LAK run on KBaAs (F-43m), fixed KBaSb cell (remark: doubtful) finished: hole mass (harmonic mean over directions) = 1.516 m_e
r2SCAN+D3(BJ) run on C4H8N2O2Se (P-1), at a pressure of 3 GPa finished: hole mass (harmonic mean over directions) = 2.735 m_e
DFT (LDA) run on CsSrCaO6Br (R3), fixed CsSrCaO6I cell (remark: doubtful) finished: hole mass (harmonic mean over directions) = 4.275 m_e
EV93 run on SrB2O3F2 (P31m) (remark: doubtful) finished: hole mass (harmonic mean over directions) = 2.030 m_e
rev-vdW-DF2 run on GaB3N4 (Imm2) (remark: doubtful) finished: hole mass (harmonic mean over directions) = 0.749 m_e
optB88-vdW run on AgAuS (P1), P1-type order, 62% pairs of dissimilar atoms finished: hole mass (harmonic mean over directions) = 0.381 m_e
DFT (PBEsol) run on Ag2SiTe3 (Cc) (remark: doubtful: the gap is so narrow that the bands may be inverted) finished: hole mass (harmonic mean over directions) = 0.192 m_e
r2SCAN+D3(BJ) run on C20H10N4O2 (P-1), at a pressure of 3 GPa finished: hole mass (harmonic mean over directions) = 2.458 m_e
DFT (PBEsol) run on Sn4GeTe5 (I4), +3% (001) biaxial strain, out-of-plane dimension fixed finished: hole mass (harmonic mean over directions) = 0.149 m_e, energy relative to the unstrained cell = 20.50 meV/atom, mean in-plane stress, positive in tension = 3.463 GPa
r2SCAN+D3(BJ) run on C5H5ClIN (P21/m), [001] axis strained uniaxially by -1.5% finished: hole mass (harmonic mean over directions) = 3.364 m_e
PBEsol+D3 run on WZ aluminium arsenide finished: hole mass (harmonic mean over directions) = 0.300 m_e
DFT (LDA) run on GaBN2 (P3m1) finished: hole mass (harmonic mean over directions) = 0.703 m_e
rev-vdW-DF2 run on FeC4O4 (Ibam) finished: hole mass (harmonic mean over directions) = 2.425 m_e
HISS run on monoclinic tungstia (P21/c), applied [010]–[001] shear of +3% finished: hole mass (harmonic mean over directions) = 1.502 m_e
DFT (PBEsol) run on PbSnO3 (P4mm) (remark: doubtful) finished: hole mass (harmonic mean over directions) = 1.668 m_e
r2SCAN+SOC run on Pb2ZrO2Se2 (I4/mmm), [110] axis strained uniaxially by +1% finished: hole mass (harmonic mean over directions) = 0.255 m_e, energy relative to the unstrained cell = 1.303 meV/atom, uniaxial stress, positive in tension = 2.020 GPa
DFT (r2SCAN) run on BaBi2O6 (P-31m) (remark: doubtful) finished: hole mass (harmonic mean over directions) = 4.645 m_e
rev-vdW-DF2 run on dicopper sulfate (Cu2SO4) (P2/c) finished: hole mass (harmonic mean over directions) = 1.769 m_e
optPBE-vdW run on MgAl2PbO6 (R3) finished: hole mass (harmonic mean over directions) = 1.767 m_e, shear modulus (Hill average) = 94.67 GPa, Young's modulus (Hill average) = 238.2 GPa, elastic constant C11 = 332.6 GPa, elastic constant C12 = 126.8 GPa
rSCAN run on LiZrPtGa (F-43m) (remark: doubtful) finished: hole mass (harmonic mean over directions) = 0.727 m_e
DFT (PBEsol) run on Zn2OS (Pmmn) finished: hole mass (harmonic mean over directions) = 0.561 m_e
rVV10 run on C10H5ClO3 (P-1), at 4 GPa (remark: doubtful) finished: hole mass (harmonic mean over directions) = 6.536 m_e
rVV10 run on C2N2S2Se (Pnma) finished: hole mass (harmonic mean over directions) = 2.271 m_e
rev-vdW-DF2 run on Zr4SnS7Se3 (P3m1) finished: hole mass (harmonic mean over directions) = 0.313 m_e
DFT (r2SCAN) run on In2AlPAs2 (P3m1), at a pressure of 6 GPa finished: hole mass (harmonic mean over directions) = 0.216 m_e
N12 run on Ca2TiO4 (P4122) finished: hole mass (harmonic mean over directions) = 2.263 m_e
hybrid DFT (HSE06) run on Na2AuGaF6 (C2/m), +1% (100) biaxial strain, out-of-plane dimension fixed (remark: doubtful) finished: hole mass (harmonic mean over directions) = 6.118 m_e
r2SCAN+D3(BJ) run on In5BiS9 (Cm) (remark: doubtful) finished: hole mass (harmonic mean over directions) = 1.287 m_e
DFT (r2SCAN) run on Sr2LaTaO6 (C2/m) finished: hole mass (harmonic mean over directions) = 3.224 m_e
DFT (LDA) run on CuCN (P6mm) finished: hole mass (harmonic mean over directions) = 2.554 m_e
DFT (LDA) run on Pb2H2Cl4 (P21/c) finished: hole mass (harmonic mean over directions) = 0.915 m_e
rSCAN run on Tl2HgSnS4 (C2) finished: hole mass (harmonic mean over directions) = 0.606 m_e